Calculated properties

[r²SCAN+rVV10] porous organosilicate glass (SiCOH) with two methyl groups to three Si (modelled as Si27C18O45H54), reaction Si-O + H2O → Si-OH + H-O of one molecule with one Si-O bond, at one 1.62 Å bond picked as typical, with the attacked Si bonded to 3 O and 1 C, and the leaving O to 2 Si at an angle of 141° to the bond, with the molecule beside it, before it reacts (remark: the glass is a bond-switching model): Bader effective charge of the Si being attacked = 3.15 e, partial charge (Bader) on the leaving O = -1.64 e, Bader charge q of the O from the incoming molecule = -1.25 e, Bader charge q(H) of the transferred atom = 0.62 e
[r²SCAN+rVV10] hydrogenated amorphous silicon carbon nitride (SiCN:H) with 39 at.% H (model composition Si₃₆N₂₂C₂₈H₅₄), reaction Si-N + HCl → Si-Cl + H-N of one molecule with one Si-N bond, at one 1.77 Å bond picked for a low transition state, with the attacked Si bonded to 1 H, 1 N and 2 C, and the leaving N to 1 H and 2 Si at angles of 114° and 121° to the bond, in the product (remark: the glass is a bond-switching model): Bader effective charge of the Si being attacked = 2.75 e, partial charge (Bader) on the leaving N = -1.61 e, Bader charge q of the Cl from the incoming molecule = -0.77 e, Bader charge q(H) of the transferred atom = 0.41 e